Computed values

NbW$_2$S$_4$ [C2/m] was studied in HSE06 hybrid DFT, where its calculated band gap equals 0.00 eV. K2Mg2PBi [P4mm] was studied in GGA-PBEsol (remark: doubtful), where its static permittivity equals 14.2. Within GAM, Nb$_2$Ru [P4/mmm] (remark: without LO-TO splitting) is found to have a top optical phonon of 255 cm-1. Within GGA-PBEsol, Ta2Fe3Ni [R-3m] is found to have an elastic constant C13 of 149.0 GPa, an elastic constant C33 of 414.8 GPa, an elastic constant C44 of 118.3 GPa, a largest spin moment on one atom of 1.205 μB, a Poisson's ratio (Hill average) of 0.280 and a longitudinal speed of sound in a polycrystal of 5.721 km/s.